{"compound": "α-cristobalite SiO2(101) slab bearing 4.9 single silanols (≡Si-OH) per square nanometer of surface", "system": "band of the O-H stretch of OH bonded to Hf (one mode per cell) at the reacting site after the step Hf-O-H* + TiCl4 → Hf-O-TiCl3* + HCl (earlier: HfCl4 binds at O-H and loses Cl as HCl, then H2O replaces the grafted group's Cl with OH, releasing HCl (three times)), simulation cell of 1.6 nm²", "method": "r²SCAN+rVV10", "remark": "not checked against measurements; the product may have lower forms", "out-of-plane IR intensity per cell [km/mol]": 31}